DFT results

| Crystal | Space group | Case | Theory | Remark | Result |
|---|---|---|---|---|---|
| SrLaMg₂ | P4/mmm, no. 123 | - | r2SCAN | - | modulus of the lanthanum nuclear quadrupole coupling e²Qq/h 15.2 MHz; highest La NQR frequency 3.25 MHz |
| LaPdPtIn | P-6m2 | - | r2SCAN | - | plasma frequency 4.37 eV; rms electron group velocity at EF 6.09 ×10⁵ m/s; ρλ 16.7 ×10⁻¹⁶ Ω m²; lowest free-carrier plasma energy 2.92 eV; maximum plasma energy ħω_p 4.94 eV; resistivity scaling figure of merit ρλ for the best axis 13.3 ×10⁻¹⁶ Ω m² |
| AcIrF7 | P21 | - | r2SCAN | - | Ir magnetic moment 0.51 μB |
| Ti2AlSn | I-4m2 | - | r2SCAN | - | interband ε2 averaged over 800–2500 nm 27 |
| Rh6Ir2Zn | C2/m | 193Ir Mössbauer spectrum | r2SCAN | - | iridium isomer shift referenced to metallic iridium 0.52 mm/s |
| C₂₆H₂₀N₂O₈ | P1̄, no. 2 | - | r2SCAN+rVV10 | - | ∂Eg/∂p -119 meV/GPa; calculated dE_g/d ln V 1.53 eV; calculated derivative of the smallest direct gap with respect to ln V 1.56 eV; bulk modulus under hydrostatic loading 12.9 GPa |
| FeCoNi₂ | Cmmm, no. 65 | - | r2SCAN | - | intensity reflection coefficient at 450 nm 61 %; intensity reflection coefficient at 550 nm 62 %; intensity reflection coefficient at 633 nm 65 %; intensity reflection coefficient at 650 nm 65 % |
| KCa₂BiCl₈ | P2/m, no. 10 | - | r2SCAN+rVV10 | - | energy above the convex hull 52 meV per atom; cohesive energy of the solid 3.70 eV per atom; crystallographic density Dx 2.90 g/cm^3; formation enthalpy with spin-orbit coupling -2.131 eV per atom |
| NaTlS₂O₇ | P1̄, no. 2 | - | r2SCAN | - | electron effective mass at 19° from [11̄0] 0.70 m0; electron effective mass at 19° from [101] 0.82 m0; electron effective mass at 15° from [110] 0.99 m0 |
| rock-salt CeO | - | - | r2SCAN+U | - | d ln M/d ln V 0.60; bulk modulus under hydrostatic loading 132 GPa |
| VFe₃Co | P2₁/m, no. 11 | - | r2SCAN | - | V 3d PDOS per atom integrated over occupied states 4.0; EF-referenced center of mass of the occupied V 3d partial DOS -2.41 eV; Fe 3d PDOS per atom integrated over occupied states 6.7; EF-referenced center of mass of the occupied Fe 3d partial DOS -2.94 eV; Co 3d PDOS per atom integrated over occupied states 7.7; EF-referenced center of mass of the occupied Co 3d partial DOS -2.95 eV |
| BaSe | R3m, no. 160 | - | r2SCAN+rVV10 | - | Ba–Se nearest-neighbor distance 3.28 Å |
| HfTi₂PtN | P4/mmm, no. 123 | - | r2SCAN | - | Ti–N nearest-neighbor distance 2.05 Å; Hf–N nearest-neighbor distance 2.18 Å; Hf–Pt nearest-neighbor distance 2.89 Å |
| La4Ag3Zn2 | P-3m1 | - | r2SCAN | - | width of the hyperbolic region 0.00 eV; interband ε2 averaged over 800–2500 nm 42 |
| In₂SnSe₅ | P1, no. 1 | - | r2SCAN+rVV10 | - | principal EFG component Vzz at the Sn site 11.7 ×10²¹ V/m²; EFG asymmetry parameter η at the Sn site 0.70 |
| NpPu2N3 | Immm | - | r2SCAN | - | Bader volume averaged over Np sites 17.5 Å3; Bader volume averaged over Pu sites 18.0 Å3; Bader volume averaged over N sites 12.6 Å3 |
| TaCo₃In₂ | P4/mmm, no. 123 | - | r2SCAN | - | bulk elastic modulus 152 GPa |
| L21 ScNi₂Ga | - | - | r2SCAN | - | ħω_p (intraband, unscreened) 5.38 eV; position of the lowest plasmon resonance 14.81 eV; solar absorptivity of the opaque material 42 %; VLT (10 nm film) 30 %; interband ε2 averaged over 800–2500 nm 24 |
| WCo₃ | I4/mmm, no. 139 | - | r2SCAN | - | NN Co–Co separation 2.50 Å; W–Co nearest-neighbor distance 2.51 Å |
| FrPd₂S₃ | R3̄m, no. 166 | - | r2SCAN+rVV10 | - | in-plane (ab) hole effective mass 2.5 m0; effective hole mass along the crystallographic c axis 14 m0 |
| Ca₂CdSnBr₈ | P2/m, no. 10 | - | r2SCAN+rVV10 | - | Cd 4d PDOS per atom integrated over occupied states 10; barycentre of the filled part of the Cd 4d band referenced to the valence band edge Ev -8.10 eV; Sn 5s PDOS per atom integrated over occupied states 2.0; barycentre of the filled part of the Sn 5s band referenced to the valence band edge Ev -4.92 eV; Sn 5p PDOS per atom integrated over occupied states 1.4; Br 4p PDOS per atom integrated over occupied states 5.6 |
| SrAu5Ga | I-4m2 | - | r2SCAN | - | Au 5d PDOS per atom integrated over occupied states 9.7; EF-referenced center of mass of the occupied Au 5d partial DOS -4.57 eV; Ga 4s PDOS per atom integrated over occupied states 1.5; EF-referenced center of mass of the occupied Ga 4s partial DOS -6.52 eV; Ga 4p PDOS per atom integrated over occupied states 2.5; EF-referenced center of mass of the occupied Ga 4p partial DOS -3.94 eV |
| MgAu3 | P63/mmc | - | r2SCAN | - | calculated E_gap 0.0 eV |
| TiPtGa₂ | Cmcm, no. 63 | - | r2SCAN | - | atomic volume 16 A^3/atom |
| La₃Sb₂Se | Fddd, no. 70 | - | r2SCAN+rVV10 | - | principal EFG component Vzz at the Se site -1.11 ×10²¹ V/m²; EFG asymmetry parameter η at the Se site 0.18 |
| VWSb | I4/mmm, no. 139 | - | r2SCAN+rVV10 | - | V 3d PDOS per atom integrated over occupied states 4.0; EF-referenced center of mass of the occupied V 3d partial DOS -1.82 eV; W 5d PDOS per atom integrated over occupied states 5.0; EF-referenced center of mass of the occupied W 5d partial DOS -2.76 eV; Sb 5s PDOS per atom integrated over occupied states 1.7; EF-referenced center of mass of the occupied Sb 5s partial DOS -9.28 eV |
| ScMgPt₂Ga₄ | Amm2, no. 38 | - | r2SCAN | - | elastic constant C44 34.9 GPa; elastic constant C55 58.3 GPa; elastic constant C66 69.8 GPa |
| Tl₂OsBr₆ | I4/mmm, no. 139 | - | r2SCAN+rVV10 | - | principal EFG component Vzz at the Tl site -2.94 ×10²¹ V/m²; EFG asymmetry parameter η at the Tl site 0.00 |
| YNi₃Co₄O₁₂ | Im3̄, no. 204 | - | r2SCAN+U | - | electron effective mass m* 3.50 m0 |
| MgZr₂ | Cmcm, no. 63 | - | r2SCAN | - | imaginary part of the interband dielectric function at 0.5 eV 62; imaginary part of the interband dielectric function at 0.75 eV 52; imaginary part of the interband dielectric function at 1 eV 48; imaginary part of the interband dielectric function at 1.25 eV 42; imaginary part of the interband dielectric function at 1.5 eV 34; imaginary part of the interband dielectric function at 2 eV 20 |
| Sc₇Ag₂Te₂ | Imm2, no. 44 | - | r2SCAN | metallic, and in good metals electrons carry most of the heat | K/μ 2.17; longitudinal wave speed cL 4.80 km/s; transverse sound velocity 2.56 km/s; average speed of sound 2.86 km/s; characteristic Debye temperature Θ 298 K; lower limit of lattice thermal conductivity 0.68 W m⁻¹ K⁻¹ |
| YMg₃Ni₂ | C2/m, no. 12 | - | r2SCAN | - | Y 4d PDOS at EF (states/eV/Y atom) 0.72; Ni 3d PDOS at EF (states/eV/Ni atom) 0.50 |